Rh in place of one Ir atom 0.6 Å below the Si-terminated IrSi(011) surface, axes b < a < c / rev-vdW-DF2 / Δz of Rh from the topmost clean-surface atoms (positive outward) -0.57 Å / off-site relaxation distance of rhodium 0.03 Å / shortest d(Rh–Si) 2.37 Å / shortest d(Rh–Ir) 2.80 Å / QTAIM charge of Rh -0.81 e / maximal displacement magnitude among host atoms 0.06 Å